monoclinic ZrSrAs2O8 [C2/m, No. 12] by SevenNet-l3i5+D3(BJ) (machine-learned potential) => arithmetic mean of the Voigt and Reuss shear moduli 32.11 GPa, isotropic Young's modulus in the Voigt–Reuss–Hill (VRH) scheme 79.87 GPa, Voigt-Reuss-Hill Poisson ratio ν_VRH 0.244, longitudinal acoustic velocity (polycrystalline average) 4.774 km/s, polycrystalline transverse sound velocity 2.779 km/s, Debye temperature derived from elastic moduli 370.6 K
hexagonal Pd6ScGe2 [P-62m, No. 189] by PET-OMAD-S (machine-learned potential) => arithmetic mean of the Voigt and Reuss shear moduli 45.81 GPa, isotropic Young's modulus in the Voigt–Reuss–Hill (VRH) scheme 125.1 GPa, second-order elastic constant C11 228.5 GPa, second-order elastic constant C12 155.3 GPa, second-order elastic constant C13 123.6 GPa, second-order elastic constant C33 168.0 GPa
tetragonal Pt2CoHf [P4/mmm, No. 123] by PET-OMat-S (machine-learned potential) => arithmetic mean of the Voigt and Reuss shear moduli 112.8 GPa, isotropic Young's modulus in the Voigt–Reuss–Hill (VRH) scheme 289.1 GPa, second-order elastic constant C11 318.1 GPa, second-order elastic constant C12 172.6 GPa, second-order elastic constant C13 163.7 GPa, second-order elastic constant C33 346.4 GPa
Sc2FeIn [P4/mmm] by PET-OMat-S (machine-learned potential) => arithmetic mean of the Voigt and Reuss shear moduli 43.64 GPa, isotropic Young's modulus in the Voigt–Reuss–Hill (VRH) scheme 111.2 GPa, second-order elastic constant C11 153.9 GPa, second-order elastic constant C12 41.09 GPa, second-order elastic constant C13 60.77 GPa, second-order elastic constant C33 110.8 GPa
tetragonal In4AuTi5 [P4/mmm, No. 123] by PET-MAD-S 1.6 (machine-learned potential) => arithmetic mean of the Voigt and Reuss shear moduli 47.82 GPa, isotropic Young's modulus in the Voigt–Reuss–Hill (VRH) scheme 123.2 GPa, second-order elastic constant C11 157.1 GPa, second-order elastic constant C12 55.37 GPa, second-order elastic constant C13 76.14 GPa, second-order elastic constant C33 143.4 GPa
cubic SnSrF6 [Fm-3m, No. 225] by SevenNet-l3i5 (machine-learned potential) => arithmetic mean of the Voigt and Reuss shear moduli 16.14 GPa, isotropic Young's modulus in the Voigt–Reuss–Hill (VRH) scheme 43.33 GPa, second-order elastic constant C11 117.8 GPa, second-order elastic constant C12 9.74 GPa, second-order elastic constant C44 4.92 GPa, Voigt-Reuss-Hill Poisson ratio ν_VRH 0.342
rhombohedral Ni3Co [R-3m, No. 166] by MACE-MPA-0 (machine-learned potential) => arithmetic mean of the Voigt and Reuss shear moduli 108.1 GPa, isotropic Young's modulus in the Voigt–Reuss–Hill (VRH) scheme 278.9 GPa, second-order elastic constant C11 316.7 GPa, second-order elastic constant C12 174.0 GPa, second-order elastic constant C44 142.7 GPa, Voigt-Reuss-Hill Poisson ratio ν_VRH 0.290
monoclinic ordered Sr0.5Ca0.5Si0.5Ge0.5N [Pm, No. 6] by PET-OMat-S (machine-learned potential) => arithmetic mean of the Voigt and Reuss shear moduli 41.05 GPa, isotropic Young's modulus in the Voigt–Reuss–Hill (VRH) scheme 103.8 GPa, ω_max(Γ) of the simulation cell 851.3 cm-1, Voigt-Reuss-Hill Poisson ratio ν_VRH 0.264, longitudinal acoustic velocity (polycrystalline average) 5.531 km/s, polycrystalline transverse sound velocity 3.132 km/s
monoclinic WLaN2 [C2/m, No. 12] by PET-OMAD-S (machine-learned potential) => arithmetic mean of the Voigt and Reuss shear moduli 79.25 GPa, isotropic Young's modulus in the Voigt–Reuss–Hill (VRH) scheme 201.4 GPa, Voigt-Reuss-Hill Poisson ratio ν_VRH 0.270, longitudinal acoustic velocity (polycrystalline average) 5.003 km/s, polycrystalline transverse sound velocity 2.807 km/s, Debye temperature derived from elastic moduli 381.6 K
ScIn2CrO6 [R3] by PET-OMat-S (machine-learned potential) => arithmetic mean of the Voigt and Reuss shear moduli 71.16 GPa, isotropic Young's modulus in the Voigt–Reuss–Hill (VRH) scheme 186.5 GPa, second-order elastic constant C11 276.9 GPa, second-order elastic constant C12 140.5 GPa, second-order elastic constant C13 110.6 GPa, second-order elastic constant C33 219.2 GPa
monoclinic Pd10Mn [C2/m, No. 12] by SevenNet-l3i5 (machine-learned potential) => arithmetic mean of the Voigt and Reuss shear moduli 56.91 GPa, isotropic Young's modulus in the Voigt–Reuss–Hill (VRH) scheme 151.4 GPa, Voigt-Reuss-Hill Poisson ratio ν_VRH 0.330, longitudinal acoustic velocity (polycrystalline average) 4.499 km/s, polycrystalline transverse sound velocity 2.267 km/s, Debye temperature derived from elastic moduli 305.1 K
rhombohedral Al4NiCo2 [R3m, No. 160] by SevenNet-l3i5 (machine-learned potential) => arithmetic mean of the Voigt and Reuss shear moduli 43.19 GPa, isotropic Young's modulus in the Voigt–Reuss–Hill (VRH) scheme 117.8 GPa, second-order elastic constant C11 191.9 GPa, second-order elastic constant C12 118.9 GPa, second-order elastic constant C13 106.8 GPa, second-order elastic constant C33 261.1 GPa